1. ScNi$_{5}$ (F$\bar{4}$3m, no. 216): r²SCAN modulus of rigidity 87 GPa, modulus of elasticity 224 GPa
2. spinel ZnCr$_{2}$O$_{4}$: Boltzmann equation in r2SCAN+U (remark: without scattering by spins) ratio of κ$_{ph}$ along the most conductive direction to that along the least conductive (300 K, Boltzmann equation, r²SCAN+U) 1.00, smallest principal value of the lattice thermal conductivity tensor at 300 K from the Boltzmann transport equation with r²SCAN+U 46.54 W/m-K, average lattice thermal conductivity at 300 K (r2SCAN+U) 46.5 W/m-K
3. InSb$_{2}$Te (P$\bar{3}$m1, no. 164): Meep, on r2SCAN+rVV10 wire-grid polarization extinction ratio (PER) at 248 nm 26.1 dB, TM transmittance of the wire grid at 248 nm 50 %
4. Cs$_{3}$AuGe$_{4}$ (Pmmn, no. 59): HSE06 calculated energy band gap 1.3 eV
5. Co$_{7}$Pt$_{3}$ (C2/m, no. 12): r²SCAN calculated density 13.32 g/cm^3, decomposition energy ΔE$_{d}$ (compound minus competing phases) 41 meV atom⁻¹, cohesive energy 5.09 eV per atom, electronic density of states at the Fermi level N(E$_{F}$) 0.70 per eV per atom
6. Mn3Au11 (C2/m), (11-1) surface: r²SCAN WF 4.5 eV
7. VSbO5 (Cc): r²SCAN optical permittivity ε$_{opt}$ 4.42, min. optical phonon freq. (Γ point) 50 cm⁻¹, wavenumber of the highest vibrational mode at the Brillouin zone center with TO–LO splitting 1071 cm⁻¹, mean polar phonon frequency 175 cm⁻¹
8. Hg$_{3}$TeS$_{2}$ (Cc, no. 9): HSE06 calculated smallest direct band-gap energy E$_{g}$,dir 0.12 eV
9. ZnGeBiAs (R3m): r2SCAN+rVV10 ΔH$_{f}$ 0.1 eV per atom
10. BiMg$_{2}$VO$_{6}$ (Pnma, no. 62): r²SCAN modulus of rigidity 43 GPa, modulus of elasticity 111 GPa
11. perovskite GdVO$_{3}$: r2SCAN+U atomic volume 12 Å^3/atom
12. Y$_{4}$Pd$_{3}$Ga (Pmm2, no. 25): r²SCAN spin polarization of the current (negative for minority spin) 0.00 %, ω$_{p}$,min over all directions 2.02 eV, max. eigenvalue of the ω$_{p}$ tensor 4.04 eV, resistivity–MFP product 19.7 10⁻¹⁶ Ω m², minimum ρλ over the transport axes 12.2 10⁻¹⁶ Ω m², worst-axis ρλ product 46.9 10⁻¹⁶ Ω m²
13. La3Al5O12 (Ia-3d): r²SCAN lattice thermal conductivity κ$_{a}$ at 300 K from r2SCAN BTE calculations 7.77 W/m-K, BTE-calculated b-direction phonon thermal conductivity κ$_{ph}$ at 300 K in r2SCAN 7.77 W/m-K, c-axis lattice thermal conductivity at 300 K from the Boltzmann transport equation with r2SCAN 7.77 W/m-K, r2SCAN BTE mean free path Λ$_{50}$ at 50% thermal conductivity accumulation at 300 K 183.0 nm, isotropic average of the lattice thermal conductivity tensor at 300 K without isotopic disorder (phonon Boltzmann equation, r2SCAN meta-GGA) 8.05 W/m-K, r2SCAN BTE 4ph share of heat-carrying phonon scattering at T = 300 K 2.5 %
14. (001) Al$_{8}$SiO$_{14}$ surface (Pmc2$_{1}$, no. 26): r2SCAN+rVV10 (remark: may be polar) specific surface energy 1.6 J/m^2
15. Fe3Ni (Cmmm), (110) surface: r²SCAN specific surface energy 2.5 J/m^2
16. orthorhombic YMnO3 (Pnma): r²SCAN (remark: without scattering by spins) lattice thermal conductivity κ$_{a}$ at 300 K from r2SCAN BTE calculations 4.97 W/m-K, BTE-calculated b-direction phonon thermal conductivity κ$_{ph}$ at 300 K in r2SCAN 6.94 W/m-K, c-axis lattice thermal conductivity at 300 K from the Boltzmann transport equation with r2SCAN 5.97 W/m-K, isotropic average of the lattice thermal conductivity tensor at 300 K without isotopic disorder (phonon Boltzmann equation, r2SCAN meta-GGA) 5.97 W/m-K, r2SCAN-BTE phonon thermal conductivity at 300 K, maximised over all directions 6.94 W/m-K
17. Ca$_{4}$ZnSe$_{5}$ (R3m, no. 160): r2SCAN+rVV10 calculated density 3.21 g/cm^3, decomposition energy ΔE$_{d}$ (compound minus competing phases) 345 meV atom⁻¹, cohesive energy 4.10 eV per atom
18. Sr$_{2}$ZnS$_{3}$ (Pnma, no. 62): r²SCAN ΔH$_{f}$ -1.9 eV per atom
19. AgCNTe (R3m, no. 160): HSE06 atomic volume 30 Å^3/atom
20. Zn2Ti3O8 (P4332): HSE06 calculated energy band gap 4.5 eV
21. MgZrO$_{3}$ (R3c, no. 161): r²SCAN ion-clamped dielectric constant (r²SCAN) 4.02
22. Ba$_{2}$V$_{2}$O$_{7}$ (P$\bar{1}$, no. 2): Boltzmann equation in r2SCAN ratio of coherence conductivity κ$_{c}$ to total lattice thermal conductivity κ$_{L}$ at 300 K (BTE with the r2SCAN functional) 28.90 %, mean relative phonon linewidth at 300 K (r2SCAN) 3.5 %
23. Y$_{3}$HfAs$_{4}$ (Cmmm, no. 65): r²SCAN magnetization M 0.0 μB/atom
24. ThOs$_{2}$Si$_{2}$ (I4/mmm, no. 139): r2SCAN, for the best-conducting or the mean polarisation (remark: above a zero of ε1 at 1.93 eV that is too damped to count) energy of the first plasmon for the polarisation of highest conductivity or averaged over polarisations 17.72 eV
25. SbO(PO$_{4}$) (P2$_{1}$2$_{1}$2$_{1}$, no. 19): HSE06 calculated smallest direct band-gap energy E$_{g}$,dir 4.65 eV
26. Sc4ZrN4 (C2/m): r²SCAN ρ(300 K) for 8 nm × 8 nm wire from r2SCAN 30.7 uOhm cm
27. Tl5Hg2Te5 (C2/m): r2SCAN+rVV10, from the Fermi surface mean plasma frequency 2.23 eV
28. SbS$_{2}$ (C2/m, no. 12): r2SCAN+rVV10 bulk elastic modulus 32 GPa
29. V6MnSi (Pm-3): Meep, on r2SCAN wire-grid polarizer extinction ratio at 248 nm 29.2 dB, wire-grid polarizer transmittance at 248 nm 54 %
30. Ti$_{3}$WN$_{6}$ (Cmc2$_{1}$, no. 36): r²SCAN r2SCAN-BTE phonon thermal conductivity at 300 K, maximised over all directions 6.48 W/m-K
31. Cu$_{6}$CrO$_{8}$Cl (Fm$\bar{3}$m, no. 225): r2SCAN+U modulus of rigidity 56 GPa, modulus of elasticity 151 GPa
32. Ba7In3O2 (I4/mmm), wavelength: 555, thickness: 200: r2SCAN+rVV10 smallest principal value of ħω_p 0.42 eV, ratio of the second-largest to the largest principal plasma energy 1, R(555 nm) 36 %, −ε$_{1}$/ε$_{2}$ at 555 nm 0.00, L* 65.7, CIELAB a* -4